DFT results

[DFT-LDA] Cr2F5 in C2/c, no. 15: calculated band gap = 0.15 eV